RPBE on rescaled r²SCAN geometries predicts that the V_N–C complex in cubic tungsten mononitride (Pm-3m) (C coordinated by 4 W, vacancy formation energy included, referenced to diamond and elemental N) (remark: not checked against measurements) has a solution energy (without zero-point energy) of 1.59 eV.

optB86b-vdW on r²SCAN geometries predicts that a titanium interstitial defect in orthorhombic dinickel silicide (Pnma) (remark: not checked against measurements; it pushes an atom of Ni off its site) has a solution energy (against bulk Ti) of 2.67 eV.

DFT-r2SCAN gives a palladium substitutional on molybdenum in cubic Mo3Al (Pm-3n) (chemical potentials bounded by the elemental phases or spontaneous vacancy formation, competing compounds not considered) (remark: not checked against measurements) a solution energy (Mo-rich, Pd from bulk Pd) of 0.94 eV and a solution energy (Al-rich, Pd from bulk Pd) of 0.60 eV.

RPBE on rescaled r²SCAN geometries gives vacancy-trapped helium in cubic elemental tantalum (Im-3m) (He adjacent to 14 Ta, incl. vacancy formation, μ_He from He(g)) (remark: not checked against measurements) a solution energy (without zero-point energy) of 4.75 eV and a solution energy (with zero-point energy from r2SCAN) of 4.80 eV.

PBEsol on r²SCAN geometries predicts that Re on Ta's site in TaN (P-62m) (the lowest of the inequivalent sites) (remark: not checked against measurements; may not be converged with the cell's size) has a solution energy (against bulk Re and bulk Ta) of 3.19 eV.

DFT-r2SCAN gives vacancy-trapped phosphorus in hexagonal titanium (P6_3/mmc) (P coordinated by 12 Ti, vacancy formation energy included, P referenced to gas-phase P2) (remark: not checked against measurements) a solution energy (without zero-point energy) of -2.77 eV and a solution energy (with zero-point energy) of -2.75 eV.

r²SCAN+rVV10 on rescaled r²SCAN geometries predicts that a fluorine interstitial defect in hexagonal tantalum diboride (P6/mmm) (energetically favored site, fluorine surrounded by 1 B, supplied by HF decomposition giving off H2) (remark: not checked against measurements; the real crystal is probably full of vacancies, unlike this ideal one) has a solution energy (without zero-point energy) of 6.01 eV and a solution energy (with zero-point energy from r2SCAN) of 5.98 eV.

RPBE on r²SCAN geometries gives Hf on Si's site in MoSi2 (I4/mmm) (rich limits set by the pure elements or spontaneous vacancies, ignoring other compounds) (remark: not checked against measurements; may not be converged with the cell's size) a solution energy (Mo-rich, Hf from bulk Hf) of 1.01 eV and a solution energy (Si-rich, Hf from bulk Hf) of 1.70 eV.

optB86b-vdW on r²SCAN geometries gives an osmium substitutional on aluminum in tetragonal titanium trialuminide (I4/mmm) (most favorable crystallographically distinct site) (remark: not checked against measurements) a solution energy (against bulk Os and bulk Al) of 0.54 eV.

HSE06 on r²SCAN geometries gives an added Ni atom in a-HfAl2O5 (for q = 0, averaged over cells with only the lowest-energy site of each counted) (remark: not checked against measurements; a learned potential made the glass) a solution energy (against a free Ni atom) of -1.72 eV.

HSE06 on r²SCAN geometries predicts that an isolated W atom dissolved interstitially in a-C:H (H atomic fraction 36%) (charge +2, Fermi level at the gap centre, ⟨lowest-energy site⟩ averaged over the simulation cells) (remark: not checked against measurements; the glass is a bond-switching model; an electronic state is unsure; the glass settled further in some cells) has a solution energy (against a free W atom) of -0.96 eV.

PBEsol on r²SCAN geometries gives Os on Sc's site in ScAl (Pm-3m) (remark: not checked against measurements) a solution energy (against bulk Os and bulk Sc) of 1.25 eV.